Calculated properties

formula; functional; vertical offset of Zr above the highest atoms of the clean substrate [Å]; Zr displacement from the ideal lattice site [Å]; shortest d(Zr–Si) [Å]; shortest d(Zr–Ta) [Å]; net Bader charge of Zr [e]; maximum displacement of the host atoms [Å]
Zr substituting for one Ta atom at a depth of 4.2 Å in Si-terminated TaSi2(10-12); rev-vdW-DF2; -4.13; 0.02; 2.65; 3.19; 1.19; 0.06